Calculated properties

Task: estimate the RPBE//r2SCAN+rVV10 result for the etch step (*Ge)2SiF2 + F(g) → (*Ge)SiF3 + *Ge• (F• breaking the Si-Ge back bond, from the Si side; once the site has reacted with 1 F2; Ge in place of three of the site's Si neighbours) on Si(100)-(2×1) passivated with one F per dimer atom (two per dimer) (1.18 nm² cell) (remark: r2SCAN+rVV10 missed its lab check on barriers; a barrierless path may exist; its electronic state is in doubt; semilocal DFT tends to lower or remove radicals' barriers; the path was followed in a higher electronic state; the saddle covers only a later part of the step; the saddle covers only part of the step).
Answer: reverse activation energy 0.72 eV

Task: estimate the HSE06-D3(BJ)//r2SCAN+rVV10 result for the etch step (*O)SiF3 + ClF3(g) → *OClF2 + SiF4(g) (ClF3 breaking the last Si-O back bond; once the site has reacted with 1 HF) on a-SiO2 with 4.1 F atoms/nm² (at the Si that starts bonded to F at 1.56, F at 1.57, F at 1.57 and O at 1.61 Å, whose 1.61 Å bond breaks, 1.45 nm² cell) (remark: r2SCAN+rVV10 missed its lab check on barriers; a lower path may exist; one patch of a glass that a learned potential made; one site of one small amorphous model; other bonds change too; the surface is metastable, as it has a lower form).
Answer: Ea,rev (from adsorbed products) 0.71 eV